First-principles data

According to PET-MAD-S 1.6 (machine-learned potential), Ga3AlN3P (P3m1, No. 156) has a lowest zone-centre optic mode frequency (negative when imaginary) of 87.82 cm^-1.

At the MACE-MPA-0 (machine-learned potential) level, CuBe2As2 (P-3m1) shows a lowest zone-centre optic mode frequency (negative when imaginary) of 83.76 cm^-1.